Simulation summary

With HSE06//r²SCAN+rVV10, we obtain for N/Ge(100), coverage 12.5 N nm⁻², adsorbed on the clean p(2×2) buckled-dimer reconstruction (1.28 nm² cell) (remark: a rebuilt layer, which a real surface needn't reach; r2SCAN+rVV10 missed its lab check on level shifts) a ΔV_vac relative to the unmodified surface, referenced to the bulk-like potential in the slab interior of 0.18 eV.
Calculations on Si migration by the vacancy mechanism in TiC (space group Fm-3m) (on C's site, paired with a vacancy of C, rich limits set by the pure elements or spontaneous vacancies, ignoring other compounds) with DFT-r2SCAN (remark: this method missed its lab check; diffusion in real samples may be far faster) yield an activation energy of diffusion with equilibrium vacancies, Ti-rich of 2.11 eV and an activation energy of diffusion with equilibrium vacancies, C-rich of 2.91 eV.
With LAK on r²SCAN geometries, we obtain for an O atom (bonded to 1 In, 1 Ga and 2 Zn; 3.25 Å from the defect) at interstitial H (charge +1; as a hydroxyl; nearest metals In at 2.3 Å, In at 2.6 Å, Zn at 2.6 Å, In at 2.6 Å and In at 2.8 Å) in a-InGaZnO (In:Ga:Zn = 4:1:1) (remark: such values missed their lab check; a learned potential made the glass) an oxygen-17 quadrupolar coupling C_Q of 3.48 MHz.
With r²SCAN with semicore states, we obtain for an O atom (bonded to 3 In and 1 Ga at 1.89 to 2.64 Å) in a-InGaZnO (In:Ga:Zn = 3:1:2) (defect-free, quenched sample 5) (remark: such values missed their lab check; a learned potential made the glass) an oxygen-17 quadrupolar coupling C_Q of 3.69 MHz.
Calculations on diffusion of the Al self-interstitial along the coincidence interface of Al-terminated θ-CuAl2(001) with O-terminated α-quartz SiO2(0001) (matched at 3:5 surface cells, rotated by 15°, SiO2 strained by 3.5% and -0.4%) with DFT-r2SCAN (remark: this method missed its lab check; an idealized interface; the defect's lowest form includes an antisite, and might come apart) yield an energy of the defect at the boundary minus that of the same defect in bulk CuAl2 of -1.23 eV.
Calculations on one Na atom on suspended single-layer 1H-MoTe2 containing one Mo vacancy with RPBE on r²SCAN+rVV10 geometries (remark: the same calculation in r2SCAN+rVV10 missed its lab check) yield a depth of the deepest binding site below the free-atom energy (positive if bound) of 1.55 eV, a transition-state energy for penetration relative to the free atom of -0.19 eV, an energy at the global minimum site vs. adatom on the pristine sheet of -1.02 eV and a saddle-point energy for permeation through the sheet, relative to an adatom on the pristine sheet of 0.34 eV.
With DFT-PBEsol, we obtain for Li_{C} in cubic diamond (carbon) (charge +1, 2 unpaired electrons, Li relaxed off the site) (remark: from a small supercell, whose images affect the defect strongly; rough, as a distortion around the defect is nearly unstable) a longitudinal force constant between Li and each of the 3 nearest C atoms neighboring it or its starting site of 14.2 eV/Å² and a k_stretch(Li–C) for the 4th closest C to Li among those adjacent to it or to its initial site of 1.7 eV/Å².
Calculations on an isolated pair of neutral He and Pt atoms (lowest electronic state found, positive if the Pt end is positive) with scalar-relativistic r²SCAN yield a dipole moment μ at an interatomic distance of 2.4 Å of -0.56 D and a dipole moment μ at an interatomic distance of 2.6 Å of -0.37 D.
With HSE06 on r²SCAN+rVV10 geometries, we obtain for tetragonal (P42/nmc) HfO2 with Ti on 6.25% of the cation sites (clamped to the polar phase's (111) plane at +2% biaxial strain, in its own lowest orientation, one quasi-random Hf30Ti2O64 cell) (remark: the same calculation in r2SCAN+rVV10 missed its lab check; the tetragonal cell is distorted, and is tetragonal only on average) a relative energy with respect to the ferroelectric Pca2_1 film of 35.6 meV per formula unit.
Calculations on TiN (titanium nitride) (space group Fm-3m, #225) (in uniaxial strain normal to (110), lateral lattice held) with DFT-r2SCAN (remark: run without spin, though a magnetic state lies lower at the highest stress) yield a true stress σ at a tensile strain of 1.2% of 6.51 GPa, a true stress σ at a tensile strain of 3% of 15.2 GPa and a true stress σ at a tensile strain of 6% of 27.4 GPa.
Calculations on In on Hf's site in monoclinic HfO2 (space group P21/c) (charge -1, no free-carrier scattering, 1e20 defects/cm³, averaged over directions) with r²SCAN + T-matrix and Boltzmann transport (remark: this method missed its lab check on dopants that give free carriers; the defect's scattering is probably a little low; the host's anharmonic force constants fit less well than usual) yield a lattice thermal conductivity κL at 300 K including only the force-constant perturbation of the defect of 12.3 W m-1 K-1.
Calculations on Si-doped t-Hf0.5Zr0.5O2 (P42/nmc, 6.25% Si on cation sites) (clamped to the polar phase's (001) plane at 0% biaxial strain, in its own lowest orientation, one quasi-random Hf15Zr15Si2O64 cell) with r²SCAN+rVV10 (remark: the tetragonal cell is distorted, and is tetragonal only on average) yield a volumetric mass density of 7.950 g/cm3 and an effective polar-mode frequency of 256 cm-1.
With B2GP-PLYP-D3(BJ)//ωB97X-D3(BJ), we obtain for the gas-phase DI channel e⁻ + NiCl(OH) → 2e⁻ + Ni(OH)⁺ + Cl (remark: not checked against measurements) a thermodynamic threshold energy at 0 K of 12.58 eV.
With optB88-vdW//rev-vdW-DF2, we obtain for the elementary step SiCl3OH* → SiCl2OH* + Cl* on the Ru/Si-terminated (110) surface of RuSi in the CsCl structure type (remark: the same calculation in rev-vdW-DF2 missed its lab check) an activation energy from the adsorbed reactant of 0.78 eV and a transition-state energy relative to the gas-phase reactant of 0.18 eV.
Calculations on magnesium-doped ZrO2 in the polar Pca2_1 phase, Mg on 3.12% of cation sites with compensating V_O on 1.56% of O sites ((001) film at -2% biaxial strain, one quasi-random Zr31MgO63 cell, single domain, axis 1 the long one and 3 along the polarization as counted from fluorite) with DFT (LDA) (remark: not checked against measurements) yield an elastic stiffness C44 of 80 GPa, an elastic stiffness C55 of 92 GPa and an elastic stiffness C66 of 132 GPa.
Calculations on an O atom (bonded to 1 In and 3 Zn; 3.23 Å from the defect) at an O vacancy holding one H (charge -1; as H on metal; the missing O was bonded to 3 In and 1 Zn; nearest metals In at 1.7 Å, In at 2.3 Å, In at 2.5 Å, In at 2.5 Å and Zn at 3.5 Å) in amorphous In-Zn-O with In:Zn = 1:1 with DFT-r2SCAN (remark: not checked against measurements; a learned potential made the glass; it may ionize in a larger cell; metals trap two of the electrons, and in HSE06 such forms are almost never as stable as charge +1; without the cell's charged background, about 0.2 eV higher per unit of positive charge; with the core hole its sign may differ) yield an initial-state chemical shift of the O 1s binding energy from its mean in the defect-free film of -0.23 eV and an initial-state ΔBE(O 1s) vs. the same atom without the defect of 0.10 eV.